GaAlNSb in R3m; PBEsol; volume: 18 Å3/atom
trigonal cadmium bismuth bromide Cd2BiBr in #156; LAK; near-Fermi-level density of states (DOS, window half-width ≈ 0.2 eV): 0.176 states/eV per atom; avg. Fermi velocity vF: 4.413 10⁵ m/s
BiFeO3 in R3c; r2SCAN (remark: not the ground state); net spin moment: 0.9 μB per atom [lab value: BiFeO3 (perovskite): saturation moment per atom 0.01 μB (in a saturating field, 5 K, weak ferromagnetism of canted antiferromagnet, epitaxial film, SQUID magnetometry)]
monoclinic Sc-Ti-Ta-Ga compound ScTi4TaGa8 in #12; PET-MAD-S 1.6 (machine-learned potential); GH: 66.49 GPa; aggregate Young's modulus Y (VRH): 165.5 GPa